First-principles data

We ran DFT-r2SCAN on hexagonal ordered Mg0.75Zn0.25 [P63/mmc, no. 194] and found that its bulk modulus B0 is 48 GPa. When TlLaSe2 [R-3m] is calculated with r²SCAN+rVV10, the bulk modulus B0 is 41 GPa. When orthorhombic ScZr2N [Cmmm, no. 65] is calculated with DFT-PBEsol, the bulk modulus B0 is 109 GPa. When orthorhombic LiCu3Si [Cmcm, no. 63] is calculated with DFT-r2SCAN, the bulk modulus B0 is 125 GPa. We ran DFT-r2SCAN on hexagonal ZnTi4N3 [P63/mmc, no. 194] and found that its bulk modulus B0 is 201 GPa. We ran r²SCAN+U on NiTaO4 [I41md] and found that its bulk modulus B0 is 190 GPa. We ran DFT-r2SCAN on ZrMoN2 [Pnma] and found that its bulk modulus B0 is 291 GPa. When tetragonal MnCo4Ge6 [I-42m, no. 121] is calculated with DFT-r2SCAN, the bulk modulus B0 is 146 GPa.